Computed values

1. clean SrO-terminated (001) surface of tetragonal SrTiO3, etch step *OH + *OH → *O + H2O(g) (H2O forming from OH and a neighbouring OH; once the site has reacted with 2 HCl), 1.21 nm² cell: RPBE//r2SCAN+rVV10 (remark: not checked against measurements; a higher saddle may lie on the way; the initial surface may have a lower form; the product is barely a minimum; the saddle covers only a later part of the step; the saddle covers only part of the step) reverse activation energy from the adsorbed products 0.04 eV